At the r2SCAN level, MgTaCo4 (space group F-43m) shows an abs(m_spin) on Ta (SOC) of 0.40 μ_B, an abs(m_spin) on Co (SOC) of 1.52 μ_B and a net spin magnetic moment including spin–orbit interaction of 5.04 μB per formula unit.